{"formula": "wurtzite ZnO", "case": "pair made of the Zn vacancy and Al replacing Zn, charge 0, spin 1/2, about C1 symmetry, nucleus: Zn with 4 O at 1.94 to 2.00 Å, 2.0 Å from the atom with the most spin", "xc": "DD-PBE0 on HSE06 geometries", "remark": "the isotropic part lacks core polarization", "isotropic ⁶⁷Zn hyperfine coupling a [MHz]": -18.7, "axial ⁶⁷Zn hyperfine coupling b (A∥ = a + 2b) [MHz]": -1.82}
{"formula": "InGaZnO4", "sg": "P2/m, no. 10", "case": "Hg replacing Ga, Ga and Zn ordered in rows, charge 0, spin 1/2, about Cs symmetry, nucleus: Zn with 5 O at 1.98 to 2.18 Å, 2.07 Å from the atom with the most spin, mean of 2 alike", "xc": "DD-PBE0 on HSE06 geometries", "remark": "the isotropic part lacks core polarization", "isotropic ⁶⁷Zn hyperfine coupling a [MHz]": -7.13, "axial ⁶⁷Zn hyperfine coupling b (A∥ = a + 2b) [MHz]": 0.33}